DFT results

crystal  symmetry  system  method  remark  result
AlMoTi  P6<sub>3</sub>/mmc  same cell size and shape as TiNbAl  PBEsol  -  electronic density of states near the Fermi level (within about 0.2 eV) 0.609 states/eV per atom; free-carrier plasma energy averaged over all directions 3.950 eV; bare in-plane plasma frequency ω<sub>p</sub>,ab 4.229 eV; ω<sub>p</sub> ∥ c 3.321 eV; direction-averaged ρλ 13.37 10⁻¹⁶ Ω m²; ρλ figure of merit for basal-plane transport 12.08 10⁻¹⁶ Ω m²
AlMn<sub>2</sub>Ge  I4mm  -  AM05  -  electronic density of states near the Fermi level (within about 0.2 eV) 0.648 states/eV per atom; mean Fermi speed 1.958 10⁵ m/s
Bi<sub>2</sub>O<sub>2</sub>Te  I4/mmm  -  PBEsol  -  electronic density of states near the Fermi level (within about 0.2 eV) 0.058 states/eV per atom
AlB2-type CaSi2  P6/mmm  -  r2SCAN  -  electronic density of states near the Fermi level (within about 0.2 eV) 0.490 states/eV per atom; mean Fermi speed 6.979 10⁵ m/s
HfIrCu2  P4/mmm  on the lattice of HfIrRh2  HSE06  -  electronic density of states near the Fermi level (within about 0.2 eV) 0.579 states/eV per atom; mean Fermi speed 4.226 10⁵ m/s
AuPdTi<sub>2</sub>La  I4mm  same cell size and shape as LaTi<sub>2</sub>PdRh  PBEsol  -  electronic density of states near the Fermi level (within about 0.2 eV) 1.252 states/eV per atom
InV<sub>3</sub>  Pm-3n  pressure: 6 GPa  r2SCAN  -  electronic density of states near the Fermi level (within about 0.2 eV) 1.751 states/eV per atom
SnAl<sub>4</sub>  I4/m  -  HSE06  -  electronic density of states near the Fermi level (within about 0.2 eV) 0.394 states/eV per atom
Al<sub>2</sub>AuNb  P4/mmm  same cell size and shape as NbRhAl<sub>2</sub>  HSE06  -  electronic density of states near the Fermi level (within about 0.2 eV) 0.281 states/eV per atom; mean Fermi speed 6.620 10⁵ m/s
Ag<sub>2</sub>LiSi  Fm-3m  -  SCAN  -  electronic density of states near the Fermi level (within about 0.2 eV) 0.227 states/eV per atom; mean Fermi speed 11.63 10⁵ m/s
Pt<sub>5</sub>Fe  Cmmm  -  LDA  -  electronic density of states near the Fermi level (within about 0.2 eV) 1.079 states/eV per atom; spin polarization P close to the Fermi level -18.84 %; highest spin moment of any atom 3.164 Bohr magnetons
Zn<sub>3</sub>AuPt<sub>2</sub>  P4/mmm  pressure: 3 GPa  r2SCAN  -  electronic density of states near the Fermi level (within about 0.2 eV) 0.246 states/eV per atom
C15b SnCu<sub>4</sub>Mg  -  biaxially strained by +1% in the (001) plane  r²SCAN+rVV10  -  electronic density of states near the Fermi level (within about 0.2 eV) 0.144 states/eV per atom; energy difference ΔE with respect to the unstrained lattice 1.854 meV atom⁻¹; half-trace of the in-plane stress tensor (compression negative) 2.061 GPa
Pd<sub>4</sub>Mn<sub>4</sub>Ge  I4/mmm  -  WC  not the ground state  electronic density of states near the Fermi level (within about 0.2 eV) 0.745 states/eV per atom; spin polarization P close to the Fermi level -46.26 %; highest spin moment of any atom 3.751 Bohr magnetons
RhZrHf<sub>2</sub>  P4/mmm  -1.6% uniaxial strain parallel to [110]  HSEsol+SOC  -  electronic density of states near the Fermi level (within about 0.2 eV) 0.673 states/eV per atom; mean Fermi speed 4.077 10⁵ m/s; energy difference ΔE with respect to the unstrained lattice 2.497 meV atom⁻¹; uniaxial stress σ (positive in tension) -2.534 GPa
Ni<sub>2</sub>Si<sub>3</sub>  P6<sub>3</sub>/mmc  same cell size and shape as Pt<sub>2</sub>Si<sub>3</sub>  rMS-RPBEl  -  electronic density of states near the Fermi level (within about 0.2 eV) 0.340 states/eV per atom
W<sub>2</sub>TaS<sub>2</sub>Se<sub>4</sub>  P3m1  -  r²SCAN+rVV10  -  electronic density of states near the Fermi level (within about 0.2 eV) 0.438 states/eV per atom
Sn<sub>2</sub>ZnY  P4/nmm  biaxially strained by +0.5% in the (001) plane  HSE06  -  electronic density of states near the Fermi level (within about 0.2 eV) 0.354 states/eV per atom; energy difference ΔE with respect to the unstrained lattice 0.183 meV atom⁻¹; half-trace of the in-plane stress tensor (compression negative) 0.559 GPa
CuAuCa<sub>2</sub>P<sub>2</sub>  P-6m2  biaxially strained by +0.5% in the (10-10) plane  LAK  -  electronic density of states near the Fermi level (within about 0.2 eV) 0.149 states/eV per atom
In<sub>2</sub>Co<sub>3</sub>Ge<sub>2</sub>  Immm  -  PBEsol  -  electronic density of states near the Fermi level (within about 0.2 eV) 0.593 states/eV per atom
Al<sub>5</sub>Ru  Pmmm  -  optPBE-vdW  -  electronic density of states near the Fermi level (within about 0.2 eV) 0.410 states/eV per atom
MoHfZr  I4mm  -  r2SCAN  -  electronic density of states near the Fermi level (within about 0.2 eV) 1.396 states/eV per atom; mean Fermi speed 3.221 10⁵ m/s; free-carrier plasma energy averaged over all directions 5.094 eV; bare in-plane plasma frequency ω<sub>p</sub>,ab 5.466 eV; ω<sub>p</sub> ∥ c 4.252 eV; direction-averaged ρλ 7.473 10⁻¹⁶ Ω m²
NbAs  R3m  same cell size and shape as ZrAs  LDA  -  electronic density of states near the Fermi level (within about 0.2 eV) 1.014 states/eV per atom; mean Fermi speed 2.993 10⁵ m/s
C15 Co<sub>2</sub>Nb  Fd-3m  +3% uniaxial strain parallel to [111]  HSE12s  -  electronic density of states near the Fermi level (within about 0.2 eV) 0.647 states/eV per atom; energy difference ΔE with respect to the unstrained lattice 4.983 meV atom⁻¹; uniaxial stress σ (positive in tension) 3.348 GPa